Calculated properties

Ga3AlBAs5 in R3m, No. 160 by DFT-HSE06 (remark: doubtful: it includes the strain energy of another functional's geometry) -> heat of formation -0.3 eV/atom
AgCu2SnSe4 in I-42m, No. 121 by DFT (LDA) (remark: doubtful: it includes the strain energy of another functional's geometry) -> heat of formation -0.1 eV/atom
TaTiC in R3m, No. 160 by SevenNet-l3i5 (machine-learned potential) -> heat of formation -0.6 eV/atom
MnTiMoCo in P4mm, No. 99 by DFT (LDA) (remark: doubtful: it includes the strain energy of another functional's geometry) -> heat of formation -0.1 eV/atom